[HSE06] cubic intermetallic Ag₄InBi [F4̄3m], Cd substituting for In (Cd(In)), on 1 of 4 sublattice sites (remark: doubtful: it includes the strain energy of another functional's geometry): ΔE_sub = 0.08 eV